We ran DFT-r2SCAN on Li5MnN4 (lithium manganese nitride) in P-42m, #111 and found that its D_calc is 2.30 g/cc and its cohesion energy is 3.52 eV atom⁻¹.
When Ag(IO3)2 in P2_1, #4 is calculated with r²SCAN+rVV10, the average volume per atom is 14.7 Å³/atom.